crystal & symmetry & functional & remark & result \\
\hline
BiSiSe$_{3}$ & R$\bar{3}$ & r2SCAN+rVV10 & - & energy to give off solid Se 0.80 eV per Se atom; mass that the first step gives off as Se 50.0 % \\
La$_{2}$BaSe$_{4}$ & I$\bar{4}$2d & r2SCAN+rVV10 & - & energy to give off solid Se 2.79 eV per Se atom; mass that the first step gives off as Se 10.8 % \\
AlInSe$_{3}$ & R3m & r2SCAN+rVV10 & the crystal is unstable & energy to give off solid Se 0.58 eV per Se atom \\
Cs2CuVSe4 & Fddd & DFT-r2SCAN & - & energy to give off solid Se 1.06 eV per Se atom; mass that the first step gives off as Se 11.3 % \\